DFT results

compound & space group & system & method & remark & mean defect scattering rate of 2 THz phonons [ns⁻¹] & mean defect scattering rate of 3 THz phonons [ns⁻¹] & mean defect scattering rate of 4 THz phonons [ns⁻¹] & mean defect scattering rate of 6 THz phonons [ns⁻¹] & mean defect scattering rate of 8 THz phonons [ns⁻¹] & mean defect scattering rate of 12 THz phonons [ns⁻¹] \\
\hline
3C-SiC & F$\bar{4}$3m & P replacing C (PC), +1 charge state, 1 × 10²⁰ defects per cm³, excluding phonon scattering by free carriers & r²SCAN + T-matrix and Boltzmann transport & this method missed its lab check on dopants that give free carriers; the defect's scattering is probably a little low & 0.057 & 0.34 & 1.4 & 19 & 140 & 60 \\